- an adlayer of EtCp on Co/Si-terminated CoSi(100), 1.17 nm² cell: RPBE//rev-vdW-DF2 (remark: not checked against measurements) average formation energy per adsorbate with respect to CH4 and H2 gases, 0.9 adsorbates/nm² 7.87 eV, average formation energy per adsorbate with respect to CH4 and H2 gases, 1.7 adsorbates/nm² 7.95 eV, average formation energy per adsorbate with respect to CH4 and H2 gases, 2.6 adsorbates/nm² 8.37 eV, average formation energy per adsorbate with respect to CH4 and H2 gases, 3.4 adsorbates/nm² 8.58 eV, average formation energy per adsorbate with respect to CH4 and H2 gases, 4.3 adsorbates/nm² 8.96 eV, average formation energy per adsorbate with respect to CH4 and H2 gases, 5.1 adsorbates/nm² 9.29 eV
- atomic C overlayer on the Co-Si co-terminated (110) face of CoSi2, 1.21 nm² cell: RPBE//rev-vdW-DF2 (remark: not checked against measurements; the surface itself rearranges; at best metastable in rev-vdW-DF2) average formation energy per adsorbate with respect to CH4 and H2 gases, 9.1 adsorbates/nm² 2.83 eV
- overlayer of Ti atoms on C49-TiSi2(021) (Si termination, a < c < b), 1.36 nm² cell: r2SCAN+rVV10//rev-vdW-DF2 (remark: not checked against measurements; lies above a mixture of thinner and denser layers in rev-vdW-DF2; may include the slab's own magnetism; the program warned about an electronic state) integral formation energy per adsorbate at 11.1 nm⁻², Ti(s) reference -0.15 eV, integral formation energy per adsorbate at 12.5 nm⁻², Ti(s) reference -0.10 eV
- Br* adlayer on Si-terminated ZrSi2(021) (cell axes c < a < b), 0.92 nm² cell: r2SCAN+rVV10//rev-vdW-DF2 (remark: not checked against measurements) average formation energy per adsorbed species at 1.1 per square nanometre, relative to Br2 in the gas phase -2.43 eV, average formation energy per adsorbed species at 2.2 per square nanometre, relative to Br2 in the gas phase -2.41 eV, average formation energy per adsorbed species at 3.3 per square nanometre, relative to Br2 in the gas phase -2.37 eV, average formation energy per adsorbed species at 4.4 per square nanometre, relative to Br2 in the gas phase -2.22 eV, average formation energy per adsorbed species at 5.5 per square nanometre, relative to Br2 in the gas phase -2.11 eV, average formation energy per adsorbed species at 6.6 per square nanometre, relative to Br2 in the gas phase -2.04 eV
- nitrogen adatom layer on the silicon-terminated Mo5Si3(110) surface, 1.01 nm² cell: r2SCAN+rVV10//rev-vdW-DF2 (remark: not checked against measurements) average formation energy per adsorbed species at 1.0 per square nanometre, relative to N2 in the gas phase -1.07 eV
- adlayer of CH3O on the Si termination of MnP-type RhSi(011) in the b < a < c setting, 1.58 nm² cell: r2SCAN+rVV10//rev-vdW-DF2 (remark: not checked against measurements) adsorbate formation energy, averaged over all adsorbates at 0.6/nm², with respect to CH4(g), H2O(g) and H2(g) -0.20 eV, adsorbate formation energy, averaged over all adsorbates at 2.5/nm², with respect to CH4(g), H2O(g) and H2(g) -0.18 eV, adsorbate formation energy, averaged over all adsorbates at 5.1/nm², with respect to CH4(g), H2O(g) and H2(g) -0.16 eV
- an adlayer of MoCp on Mo(321), 1.67 nm² cell: rev-vdW-DF2 (remark: not checked against measurements; a forced packing, past saturation) E_f per adsorbate at 4.8 nm⁻² (average, referenced to Mo(s), CH4(g) and H2(g)) 4.93 eV
- Al* on Al-terminated Al3Ti(110), 1.4 nm² cell: rev-vdW-DF2 (remark: not checked against measurements) integral formation energy per adsorbate at 0.7 nm⁻², Al(s) reference 0.03 eV, integral formation energy per adsorbate at 2.1 nm⁻², Al(s) reference 0.00 eV, integral formation energy per adsorbate at 4.3 nm⁻², Al(s) reference -0.03 eV, integral formation energy per adsorbate at 6.4 nm⁻², Al(s) reference -0.02 eV, integral formation energy per adsorbate at 17.1 nm⁻², Al(s) reference -0.02 eV
- an adlayer of Me-amd on Ni/Si-terminated NiSi(111), 1.54 nm² cell, Me-amd: N,N'-dimethylacetamidinate: rev-vdW-DF2 (remark: not checked against measurements) adsorbate formation energy, averaged over all adsorbates at 0.6/nm², with respect to CH4(g), NH3(g) and H2(g) 2.34 eV, adsorbate formation energy, averaged over all adsorbates at 1.3/nm², with respect to CH4(g), NH3(g) and H2(g) 2.42 eV, adsorbate formation energy, averaged over all adsorbates at 1.9/nm², with respect to CH4(g), NH3(g) and H2(g) 2.44 eV, adsorbate formation energy, averaged over all adsorbates at 2.6/nm², with respect to CH4(g), NH3(g) and H2(g) 2.50 eV, adsorbate formation energy, averaged over all adsorbates at 3.2/nm², with respect to CH4(g), NH3(g) and H2(g) 2.87 eV, adsorbate formation energy, averaged over all adsorbates at 3.9/nm², with respect to CH4(g), NH3(g) and H2(g) 3.19 eV
- CH/Co(0001), 0.85 nm² cell: r2SCAN+rVV10//rev-vdW-DF2 (remark: not checked against measurements; its magnetic state may differ from rev-vdW-DF2's; the program warned about an electronic state) average formation energy per adsorbate with respect to CH4 and H2 gases, 9.4 adsorbates/nm² 1.37 eV, average formation energy per adsorbate with respect to CH4 and H2 gases, 11.8 adsorbates/nm² 1.50 eV
- IrSi(011) (Si termination, axes b < a < c) with a SiCl adlayer, 1.57 nm² cell: RPBE//rev-vdW-DF2 (remark: not checked against measurements; the surface itself rearranges; at best metastable in rev-vdW-DF2) adsorbate formation energy, averaged over all adsorbates at 10.8/nm², with respect to SiH4(g), HCl(g) and H2(g) -0.52 eV
- Sc adlayer on the mixed Al/Sc-terminated Al3Sc(111) surface, 1.16 nm² cell: r2SCAN+rVV10//rev-vdW-DF2 (remark: not checked against measurements; at best metastable in rev-vdW-DF2; lies above a mixture of thinner and denser layers in rev-vdW-DF2; the program warned about an electronic state) integral formation energy per adsorbate at 12.1 nm⁻², Sc(s) reference 0.18 eV
- cyclopentadienyl on the Pt(111) surface, 1.29 nm² cell: rev-vdW-DF2 (remark: not checked against measurements; at best metastable in rev-vdW-DF2; a forced packing, past saturation) average formation energy per adsorbate with respect to CH4 and H2 gases, 3.9 adsorbates/nm² 5.13 eV
- an adlayer of acac on Ru/Si-terminated CsCl-type RuSi(110), 1.7 nm² cell, acac: acetylacetonate: rev-vdW-DF2 (remark: not checked against measurements) adsorbate formation energy, averaged over all adsorbates at 4.1/nm², with respect to CH4(g), H2O(g) and H2(g) 5.06 eV
- adlayer of dmap on Al-terminated θ-CuAl2(001), 1.46 nm² cell, dmap: 1-dimethylamino-2-propoxide: r2SCAN+rVV10//rev-vdW-DF2 (remark: not checked against measurements) adsorbate formation energy, averaged over the adlayer at 0.7/nm², with respect to CH4(g), H2O(g), NH3(g) and H2(g) 2.34 eV, adsorbate formation energy, averaged over the adlayer at 1.4/nm², with respect to CH4(g), H2O(g), NH3(g) and H2(g) 2.46 eV, adsorbate formation energy, averaged over the adlayer at 2.1/nm², with respect to CH4(g), H2O(g), NH3(g) and H2(g) 2.79 eV, adsorbate formation energy, averaged over the adlayer at 2.7/nm², with respect to CH4(g), H2O(g), NH3(g) and H2(g) 2.94 eV, adsorbate formation energy, averaged over the adlayer at 3.4/nm², with respect to CH4(g), H2O(g), NH3(g) and H2(g) 3.26 eV, adsorbate formation energy, averaged over the adlayer at 4.1/nm², with respect to CH4(g), H2O(g), NH3(g) and H2(g) 3.41 eV
- atomic Al adsorbed on Al/Ir-terminated IrAl(110), 1.02 nm² cell: r2SCAN+rVV10//rev-vdW-DF2 (remark: not checked against measurements) integral formation energy per adsorbate at 1.0 nm⁻², Al(s) reference -0.91 eV, integral formation energy per adsorbate at 3.9 nm⁻², Al(s) reference -0.79 eV, integral formation energy per adsorbate at 9.8 nm⁻², Al(s) reference -0.56 eV, integral formation energy per adsorbate at 11.7 nm⁻², Al(s) reference -0.54 eV, integral formation energy per adsorbate at 13.7 nm⁻², Al(s) reference -0.48 eV, integral formation energy per adsorbate at 15.6 nm⁻², Al(s) reference -0.46 eV